r2SCAN+rVV10 run on Ru(0001) surface with a 1/4 ML p(2×2) oxygen adlayer in hcp hollow sites, surface Ru atom (bonded to 9 Ru, and to F of the adsorbate; 1.2 Å below the adsorbate-free surface's top heavy atom) beside adsorbed atomic F, θ = 0.99 nm⁻² finished: shortest bond length Ru-Ru = 2.57 Å, longest bond length Ru-Ru = 2.71 Å, bond length Ru-F (to the adsorbate) = 1.92 Å